Computed values

Q: What does GGA-PBE give for MnAl2Te4 (I-42m) (+1.8% shear strain between [001] and [100])?
A: The net magnetic moment is 0.00 μB/atom.

Task: estimate the GGA-PBEsol result for SnGe2WO8 (Cmm2).
Answer: volume 10.8 Å³/atom

Q: What does HSE06@PBE give for a 2D sheet of Sb2SeTe2 (+1% uniaxial strain along a shortest lattice vector, other dimensions held)?
A: The calculated smallest direct gap is 1.165 eV.

Q: What does r²SCAN give for NbAu (P4/nmm) (on the lattice of NbW)?
A: The calculated band gap is 0.00 eV.

Task: estimate the SCAN result for Zn2GaAl3O8 (Cm) (+0.8% biaxial strain in the (100) plane).
Answer: mean electron effective mass 0.32 m_e

Task: estimate the MS2 result for Ga3Al3As2Sb4 (Cm) (-1.6% biaxial strain in the (100) plane).
Answer: mean electron effective mass 0.14 m_e

Task: estimate the PET-MAD-S 1.6+D3(BJ) (machine-learned potential) result for YCuTe2 (P3m1) (+1.2% biaxial strain in the (10-10) plane).
Answer: lowest optical phonon at the zone centre (negative if imaginary) 71.60 cm⁻¹

Q: What does GGA-PBEsol give for Ta2NbN3 (P-6)?
A: The volume is 11.2 Å³/atom.

Q: What does LDA give for FeCoC2O6 (R-3)?
A: The net magnetic moment is 0.70 μB/atom.

Task: estimate the GGA-PBEsol result for Ga2PAs (P3m1) (remark: without LO-TO splitting).
Answer: highest zone-center phonon frequency 350 cm-1

Task: estimate the LDA result for CSi3 (R-3m) (remark: doubtful: differences from other cells or methods may come from unequal k-meshes, smearings or other settings).
Answer: lowest optical phonon at the zone centre (negative if imaginary) -70.58 cm⁻¹

Task: estimate the PBE+D3(BJ) result for In4TeSe2S (P3m1).
Answer: shear modulus (Hill average) 14.52 GPa, Young's modulus (Hill average) 36.76 GPa, elastic constant C11 59.50 GPa, elastic constant C12 20.37 GPa and elastic constant C13 13.45 GPa